Computed values

At the r2SCAN+D3(BJ)-ATM+SOC level, a neutral Zn-on-Cu antisite (site 1 of 2) in PtCu6Zn (space group P4/mmm) (32-atom cell, from the pure elements) (remark: doubtful: it includes the strain energy of another functional's geometry) shows a formation energy of -0.33 eV. At the PET-OMat-S (machine-learned potential) level, neutral Ag on the Ca site in Ca2LaAgF8 (space group I4/mmm) (24-atom supercell, referenced to the pure elements) shows a formation energy of 8.54 eV.